First-principles data

crystal & space group & case & functional & result \\
\hline
PtS2 & - & sheet & GGA-PBEsol & a-axis lattice constant 3.534 Å; average nearest-neighbor distance ⟨dNN⟩ 2.378 Å; thickness t measured between outermost atomic centres 2.442 Å \\
tetragonal La2RuAlO6 & P4/mmm, no. 123 & at 12 GPa & DFT-LDA & a-axis lattice constant 5.339 Å; cell length c 3.725 Å; D_calc 7.848 g cm⁻³; average nearest-neighbor distance ⟨dNN⟩ 1.997 Å; minimum first-shell distance around O 1.816 Å; longest O–X distance (X = first-shell neighbor) 1.959 Å \\
orthorhombic MoCrO4 & Cmm2, no. 35 & +2% uniaxial strain parallel to [100] & GGA-PBE & a-axis lattice constant 6.679 Å; cell parameter along the b axis 6.754 Å; cell length c 2.837 Å; D_calc 5.500 g cm⁻³; average nearest-neighbor distance ⟨dNN⟩ 1.957 Å; minimum first-shell distance around O 1.954 Å \\
trigonal Mo4Mn2InO17 & P-3m1, no. 164 & - & PBE+U & a-axis lattice constant 5.537 Å; cell length c 14.24 Å \\
orthorhombic LaLu2AlO6 & Pmn2_1, no. 31 & - & r²SCAN & a-axis lattice constant 8.495 Å; cell parameter along the b axis 5.591 Å; cell length c 5.568 Å; D_calc 7.682 g cm⁻³; average nearest-neighbor distance ⟨dNN⟩ 1.986 Å \\
trigonal GeSi2C2Sn & P3m1, no. 156 & - & GGA-PBEsol & a-axis lattice constant 3.484 Å; cell length c 8.754 Å; D_calc 4.900 g cm⁻³; average nearest-neighbor distance ⟨dNN⟩ 1.991 Å \\
rhombohedral Sc5In2N7 & R-3m, no. 166 & +0.75% (0001) biaxial strain & GGA-PBE & a-axis lattice constant 3.271 Å; cell length c 54.86 Å; D_calc 5.416 g cm⁻³; average nearest-neighbor distance ⟨dNN⟩ 2.280 Å; minimum first-shell distance around N 2.260 Å; longest N–X distance (X = first-shell neighbor) 2.342 Å \\
rhombohedral BaAg2Pb & R-3m, no. 166 & - & GGA-PBEsol & a-axis lattice constant 4.917 Å; cell length c 16.50 Å; D_calc 8.079 g cm⁻³; average nearest-neighbor distance ⟨dNN⟩ 3.009 Å; minimum first-shell distance around Ba 3.339 Å; longest Ba–X distance (X = first-shell neighbor) 3.952 Å \\
orthorhombic BaPbZr2O6 & Pmm2, no. 25 & +1.5% (001) biaxial strain & DFT-LDA & a-axis lattice constant 4.191 Å; cell parameter along the b axis 8.374 Å; cell length c 4.122 Å; D_calc 7.150 g cm⁻³; average nearest-neighbor distance ⟨dNN⟩ 2.180 Å; minimum first-shell distance around O 2.004 Å \\
orthorhombic GaAlAsSb & Pmm2, no. 25 & - & GGA-PBE & a-axis lattice constant 4.229 Å; cell parameter along the b axis 4.237 Å; cell length c 5.987 Å; D_calc 4.541 g cm⁻³; average nearest-neighbor distance ⟨dNN⟩ 2.559 Å \\
Cs4TiSnCl12 & P4/mmm & at 1 GPa & GGA-PBEsol & a-axis lattice constant 7.099 Å; cell length c 10.01 Å; D_calc 3.698 g cm⁻³; average nearest-neighbor distance ⟨dNN⟩ 2.643 Å; minimum first-shell distance around Cs 3.530 Å; longest Cs–X distance (X = first-shell neighbor) 3.564 Å \\
GeSb2Se2Te2 & - & sheet & GGA-PBEsol & a-axis lattice constant 4.064 Å; average nearest-neighbor distance ⟨dNN⟩ 2.845 Å; thickness t measured between outermost atomic centres 10.63 Å; minimum first-shell distance around Te 2.954 Å; longest Te–X distance (X = first-shell neighbor) 3.126 Å \\